Within r²SCAN+rVV10 shifted to the HSE06 gap, KZnInCl4 in P21/m is found to have an onset of direct absorption at 1 per μm of 4.72 eV, a calculated onset above band gap of 0.30 eV, an onset of direct absorption at 10 per μm of 4.79 eV, a direct absorption at 589 nm of 0.00 per μm and an efficiency of an ideal solar cell 0.5 μm thick by direct absorption of 0.0 %.